First-principles data

KSO2Br (Pmmn, no. 59) / r²SCAN+rVV10 / conduction-band effective mass along a: 0.28 m_0 / effective mass of electrons along the crystallographic b axis: 7.5 m_0
MgGa (I4_1/a, no. 88) / r2SCAN / σ_abs/V for a small spherical nanoparticle in water at λ = 400–700 nm: 6.6 μm²/μm³ / σ_abs/V for a small spherical nanoparticle in water at λ = 700–1350 nm: 2.6 μm²/μm³
CsAgIrF6 (C2, no. 5) / HSE06 / largest magnitude of the magnetisation integrated over one Ir-centred atomic sphere: 0.54 μB
Pd6B (C2/c) / r2SCAN / real part ε_1 of the complex permittivity for 633 nm light: -8.0 / imaginary part of the dielectric constant at a wavelength of 633 nm: 18